Calculated properties

Crystal	Symmetry	Theory	Formation energy [eV per atom]
Cs2SrCaI2Br4	I4/mmm	MACE-MPA-0 (machine-learned potential)	-2.03